According to r²SCAN, the ScZn/SiGe(001) interface has an interface energy per unit area of -0.41 J/m2.
According to r2SCAN+rVV10, a film of Hf(0001) on C-terminated W2C(110) (remark: this method failed its lab check) has an ideal work of separation of 4.80 J/m2, a work of adhesion (capped at twice the metal surface energy) of 4.33 J/m2 and a contact angle of 0 deg.
According to r2SCAN+rVV10, an α2-Ti3Al(0001)/SiO2(101) [P41212] stack has a shortest nearest-neighbour distance across the interface of 1.98 angstrom and an interfacial dipole energy of -1.75 eV.
At the r2SCAN+rVV10 level, a film of Co(0001) on C49-structured TiSi2(010) (remark: this method failed its lab check) shows an ideal work of separation of 3.83 J/m2, a work of adhesion (capped at twice the metal surface energy) of 3.83 J/m2 and a contact angle of 60 deg.